At the SG4 level, AgLiPd₂Zr₂ in Amm2 (remark: doubtful: the cell and its end members may not have kept one structure) shows an energy of mixing from ZrPdAg and ZrPdLi in the I4mm structure of -17.57 meV/atom.